Calculated properties

Formula & Symmetry & Case & Theory & Surface energy [J/m²] \\
\hline
LaMgAl & Imma & (301) surface & r²SCAN & 1.08 \\
Bi$_{2}$OCl$_{2}$F$_{2}$ & P2$_{1}$/m & (001) surface & r2SCAN+rVV10 & 0.27 \\
YPt$_{2}$Sn & Fm-3m & (110) surface & r²SCAN & 0.89 \\
NbOsIr$_{2}$ & P4/mmm & (101) surface & r²SCAN & 3.24 \\